Si (001) (2×1 phase, H-capped elsewhere), band of the scissor of SiH2 bonded to Cl and Ge (one mode per cell) at the reacting site after the step SiH2Cl2(g) → SiH2Cl* + Cl* (at neighbouring atoms of two dimers in one row (bare Ge and bare Ge)), 2.4 nm² cell by DFT (PBEsol) (remark: not checked against measurements; the product may have lower forms; rough, from few k-points) → in-plane IR intensity per cell (x + y) 130 km/mol
a-SiO₂ (4.1 OH/nm²), band of the rock of CH2 bonded to C and N (mixed with the rock of CH3 bonded to C; rock of CH3 bonded to N; the higher in wavenumber of 2 such; 2 modes per cell) at the reacting site before the step O-H* + O-Hf(NEtMe)3* → (O)2Hf(NEtMe)2* + HNEtMe (earlier: Hf(NEtMe)4 binds at O-H and loses NEtMe as HNEtMe), 1.5 nm² cell by DFT (PBEsol) (remark: not checked against measurements; one small patch, and a learned potential made the glass; rough, from few k-points) → in-plane IR intensity per cell (x + y) 17 km/mol
clean AlN(10-10), band of the scissor of NH2 bonded to Al and N (one mode per cell) at the reacting site after the step N2H4(g) → N2H3* + H* (at two bonded surface atoms (bare Al and bare N)), 1.2 nm² cell by rev-vdW-DF2 (remark: not checked against measurements; the product may have lower forms) → surface-normal component of the infrared intensity per cell 11 km/mol
β-Si₃N₄(0001) with 6.0 NH₂/nm² and 6.0 NH/nm², band of the rock of CH3 bonded to N (the 3rd highest in wavenumber of 3 such; 4 modes per cell) at the reacting site after the step N-H* + SiMe2(NMe2)2 → N-SiMe(NMe2)2* + CH4, 1.5 nm² cell by rev-vdW-DF2 (remark: not checked against measurements; the product may have lower forms) → surface-normal component of the infrared intensity per cell 5.9 km/mol